DFT results

* MnTe (manganese telluride) (F-43m): r²SCAN+rVV10 calculated band gap 1.95 eV; vs measured: MnTe (zincblende, F-43m): band gap = 3.2 eV (film)
* A15 Ta3Au (Pm-3n), (321) surface: r2SCAN work function 4.04 eV
* Li3 Mg1 Pt2 (Fmmm): r²SCAN+rVV10 volume 13.9 Å³ per atom
* B1 In7 Se20 (Cm): HSE06 calculated band gap 1.80 eV
* C1 N3 Ti4 (Pm-3m), dilute limit of Ru doping: LDA heat of solution of Ru 2.64 eV, heat of solution of Ru at saturation 2.64 eV, change of volume by one atom of Ru 0.2 Å³
* Y5ScN6 (C2/m), Zr on Y's site: a hydrogen-like model (on r²SCAN's band mass) (remark: a hydrogen-like estimate) defect's donor level by HSE06, below the conduction-band bottom 0.00 eV, defect's deepest level by HSE06, from the nearer band edge 0.00 eV
* DyAgTe2 (P-421m): HSE06 (remark: without spin-orbit coupling) complexity factor of the holes in HSE06 0.9, hole mass in HSE06, in the lightest direction 0.36 mₑ, hole mass in HSE06, in the heaviest direction 0.49 mₑ, least vertical distance from the holes' band to the next, near its edge, in HSE06 0.13 eV, assured complexity factor of the holes in HSE06 0.9, assured density-of-states mass of the holes in HSE06 0.42 mₑ
* Au1 Nb2 Ta1 (001) (Cmmm): the study of adsorption in HSE06+D4 (starting from r²SCAN's structures) adsorption energy of H by HSE06+D4 -0.85 eV, adsorption energy of CH3 by HSE06+D4 0.83 eV, adsorption energy of H less that of CH3 by HSE06+D4 -1.68 eV
* Cd2 Pd5 Tl1 (I4/mmm), F_i defect: r2SCAN binding energy of one added F atom 0.62 eV, volume that one added F atom takes up 18.4 Å³, change of the cell's net moment with one F atom added 0.00 μB
* Pd5Se4 (P21/c), (10-3) surface: r²SCAN+rVV10 surface energy 0.81 J/m²
* Ca1 Co1 Pt2 Si2 (221) (Cmmm): r2SCAN (remark: on (221), S next to Ca, H to Pt) barrier to splitting adsorbed H2S in r2SCAN 0.21 eV, transition-state energy for splitting H2S in r2SCAN -0.589 eV
* Ba1 Bi1 K1 O6 W1 (F-43m): r²SCAN+rVV10 calculated band gap 2.25 eV
* ScZr5N6 (C2/m), neutral N vacancy: r2SCAN change of the net moment by a vacancy 0.00 μB
* Ca1 O6 Pt3 (Cmmm): HSE06 complexity factor of the electrons in HSE06 1.1, electron mass in HSE06, in the lightest direction 1.99 mₑ, electron mass in HSE06, in the heaviest direction 3.78 mₑ, least vertical distance from the electrons' band to the next, near its edge, in HSE06 0.22 eV, assured complexity factor of the electrons in HSE06 1.1, assured density-of-states mass of the electrons in HSE06 2.49 mₑ
* Ca1 I3 In1 (Cmcm): DD-r²SCANH with spin-orbit coupling excess of the least direct gap over the band gap by DD-r2SCANH 0.14 eV
* Li1 Mn1 Ni1 O4 (Imma): r²SCAN+U largest atomic moment 2.64 μB, magnetisation 0.70 T, lead of parallel spins over the best other order 4 meV per magnetic atom